LAK ΔSCF on r²SCAN geometries run on amorphous 3:1:2 indium-gallium-zinc oxide, Zn atom (neighbours O at 1.91, 2.01 and 2.05 Å; H at 1.67 Å; nearest metal Zn at 2.66 Å; 1.67 Å from the defect) at an O vacancy with one H 4.0 Å away (charge -1; as H on metal; the missing O was bonded to 2 In and 2 Zn; the metals nearest to the vacant site are In at 1.3 Å, In at 1.7 Å, In at 2.8 Å, Zn at 3.8 Å and Ga at 3.8 Å) (remark: not checked against measurements; a learned potential made the glass; metals trap two of the electrons, and in HSE06 such forms are almost never as stable as charge +1; without the cell's charged background, about 0.2 eV higher per unit of positive charge) finished: XPS chemical shift ΔE_b of the Zn 2p level relative to its mean in the defect-free film = 0.12 eV